When cerium-doped tetragonal-phase HfO2 (P42/nmc), doping level 6.25% of cation sites (clamped to the polar phase's (001) plane at 0% biaxial strain, in its own lowest orientation, one quasi-random Hf30Ce2O64 cell) is calculated with r2SCAN+rVV10 (remark: not checked against measurements), the mean electronic dielectric constant is 4.90.